According to LDA, a sheet of MoSSe (P63mc) (1 layer) (remark: doubtful) has an electron affinity χ of 4.50 eV.
At the PBE+D3 level, a 2D slab of B4N3P (R-3m) (5 ML) (remark: doubtful) shows an electron affinity χ of 3.21 eV.
According to PBEsol, a 2D slab of bismuth(III) iodide has an electron affinity χ of 3.92 eV.
According to PBE, PbSn4Se5(110) surface (I4/mmm) (d_slab = 12.0 Å) has an electron affinity χ of 3.59 eV.
At the PBE+D4 level, CuGaAsBr(11-20) surface (R3m) (d_slab = 4.1 Å) shows an electron affinity χ of 3.53 eV.
According to rev-vdW-DF2, a 2D slab of alpha-molybdenum(III) chloride (1-layer-thick film) has an electron affinity χ of 5.05 eV.
According to RPBE, ordered Sc0.6In0.2Al0.2N(110) surface (I4mm) (d_slab = 4.4 Å) has an electron affinity χ of 2.47 eV.
According to PBE+D3(BJ), a 2D slab of ordered W0.5Mo0.5S2 (Cm) (1-layer-thick film) has an electron affinity χ of 3.98 eV.
At the r2SCAN level, ordered Sn0.5Ge0.5(100) surface (Pmna) (d_slab = 4.3 Å, hydrogen termination) shows an electron affinity χ of 3.32 eV.
According to HSE06@PBE, a 2D slab of ZrSSe (P3m1) (3 ML) has an electron affinity χ of 4.81 eV.
At the r2SCAN level, MgCdAsCl(11-20) surface (P3m1) (d_slab = 8.8 Å) (remark: doubtful: the cells may differ in a second way, such as a distortion that only some of them made, so their differences needn't come from the stated change) shows an electron affinity χ of 4.83 eV.
According to LDA, a thin (100)-oriented layer of MgZn2Te3 (~11 Å slab cut parallel to {110} of the cubic parent structure, with Se occupying the outermost Te sites) has an electron affinity χ of 3.92 eV.